{"formula": "orthorhombic copper aluminum oxide", "sg": "Pna21", "xc": "DFT-r2SCAN", "lowest optical phonon at the zone centre (negative if imaginary) [cm⁻¹]": 63.80}
{"formula": "tetragonal Ba4 O5 Sr1", "sg": "I4/m", "case": "[110]–[001] shear strain: +1.12%", "xc": "r²SCAN+D4", "lowest optical phonon at the zone centre (negative if imaginary) [cm⁻¹]": 76.02, "mean electronic relative permittivity": 3.837, "long-wavelength refractive index (mean over directions)": 1.959}
{"formula": "L10 AuCu", "case": "-2.4% [001] uniaxial strain, lateral dimensions fixed", "xc": "DFT-HSE06", "lowest optical phonon at the zone centre (negative if imaginary) [cm⁻¹]": 141.9}
{"formula": "rhombohedral Co1 Ir3 Ta2", "sg": "R-3m", "xc": "DFT-PBEsol", "lowest optical phonon at the zone centre (negative if imaginary) [cm⁻¹]": -110.0}
{"formula": "CsCl-type PdAl", "case": "(001) plane strained biaxially by -1.2%", "xc": "DFT-r2SCAN", "remark": "doubtful: the k-mesh, or the interpolation on it, may be too coarse", "lowest optical phonon at the zone centre (negative if imaginary) [cm⁻¹]": 238.7}
{"formula": "monoclinic Ga1 In3 S1 Se3", "sg": "Cm", "xc": "r²SCAN+D3(BJ)", "lowest optical phonon at the zone centre (negative if imaginary) [cm⁻¹]": 44.64}
{"formula": "LuAgO2", "sg": "P63/mmc", "xc": "DFT-r2SCAN", "lowest optical phonon at the zone centre (negative if imaginary) [cm⁻¹]": 21.47, "mean electronic relative permittivity": 4.836, "long-wavelength refractive index (mean over directions)": 2.199, "birefringence (extraordinary less ordinary index)": -0.061}
{"formula": "rhombohedral Ag2 Cd1 Cl6 Ge1", "sg": "R3", "case": "lattice fixed to that of Ag2PbGeCl6", "xc": "DFT-PBEsol", "lowest optical phonon at the zone centre (negative if imaginary) [cm⁻¹]": 21.52, "mean electronic relative permittivity": 4.518, "long-wavelength refractive index (mean over directions)": 2.126}
{"formula": "cooperite (platinum(II) sulfide)", "case": "(110) plane strained biaxially by -0.8%", "xc": "optB86b-vdW", "lowest optical phonon at the zone centre (negative if imaginary) [cm⁻¹]": 103.4}
{"formula": "orthorhombic As1 Ca2 Mg1 Sb1", "sg": "Cmc21", "xc": "DFT-r2SCAN", "lowest optical phonon at the zone centre (negative if imaginary) [cm⁻¹]": 65.45, "mean electronic relative permittivity": 8.378, "long-wavelength refractive index (mean over directions)": 2.894}
{"formula": "monoclinic Mo3 S3 Se2 Te1", "sg": "Cm", "case": "(001) plane strained biaxially by +1.5%", "xc": "MACE-MPA-0+D3(BJ) (machine-learned potential)", "lowest optical phonon at the zone centre (negative if imaginary) [cm⁻¹]": 90.86}
{"formula": "tetragonal Be1 Ge2 Mg1 P4", "sg": "I-4", "case": "(110) plane strained biaxially by -1%", "xc": "PET-OMAD-S (machine-learned potential)", "lowest optical phonon at the zone centre (negative if imaginary) [cm⁻¹]": 106.1}